In₂Ga₂As₃Sb [P3m1], biaxial ε∥ = +1%, (0001) plane / DFT-LDA / cell volume per atom: 26.7 Å^3/atom
strontium calcium oxide (SrCa₃O₄) [Pm3̄m] / DFT (PBEsol) / maximum zone-centre phonon frequency ω_max of the modelled cell: 394.5 cm-1 / energy of mixing ΔE_mix (reference states: SrO and CaO, both in space group Fm3̄m): 41.20 meV per atom
Hf₂Se₃S [P3̄m1] / rVV10 / ΔEf: -1.38 eV per atom
hafnium titanium aluminum boride (HfTi₂AlB) [P4/mmm] / DFT-LDA / minimum optical phonon frequency ω_min at the Γ point (imaginary modes negative): 158.4 cm-1
Cd2Sn2AsSb3 [C2] / GAM / minimum optical phonon frequency ω_min at the Γ point (imaginary modes negative): 37.98 cm-1
strontium yttrium scandium telluride (SrYScTe₄) [P2/m], +2.4% biaxial strain in (001), no Poisson relaxation / HSE06 hybrid DFT / minimum optical phonon frequency ω_min at the Γ point (imaginary modes negative): 48.25 cm-1
GaAsSiS [P3m1] / r2SCAN+rVV10 / mh* (harmonic average over directions): 0.389 m0
Hf-Ti-Nb-Sn compound HfTiNbSn [P4mm] / r2SCAN+SOC / cell volume per atom: 19.5 Å^3/atom
La₂Br₄ICl [Amm2] / MS1 / cell volume per atom: 36.0 Å^3/atom
Cd2AsI [I-42d], at 2 GPa / CAM-B3LYP / minimum optical phonon frequency ω_min at the Γ point (imaginary modes negative): 30.04 cm-1
lutetium scandium sulfide (LuSc₂S₃) [P3̄m1] / DFT-LDA / average DOS within approximately ±0.2 eV of the Fermi level: 0.450 states/eV per atom
paramontroseite vanadium dioxide, biaxial ε∥ = +1.2%, (010) plane / DFT (PBEsol) (remark: without LO-TO splitting) / highest phonon wavenumber at q = 0 (without LO–TO splitting): 634 cm-1; vs experimental value: unstrained VO2 (low-temperature phase, P21/c): highest zone-centre phonon = 710 cm⁻¹ (infrared-active, E perpendicular to a_m, infrared spectroscopy)
La₂CP₃ [Imm2], fixed La₂B₃C cell / PET-OMAD-S (machine-learned potential) / minimum optical phonon frequency ω_min at the Γ point (imaginary modes negative): -445.2 cm-1
PSeCl [P2₁/m] / DFT-LDA / bulk modulus K: 34 GPa
SiBr2Cl [C2/m], at 0.5 GPa / BEEF-vdW (remark: without LO-TO splitting) / highest phonon wavenumber at q = 0 (without LO–TO splitting): 568 cm-1
indium gallium aluminum phosphide (In₂Ga₂AlP₅) [R3m] / MS2 / calculated min. direct gap: 1.339 eV